Pt3Au (Pm-3m) was studied in GGA-PBE (remark: doubtful), where its mixing enthalpy (reference states: Au and Pt, both in space group Fm-3m) equals 56.57 meV atom⁻¹.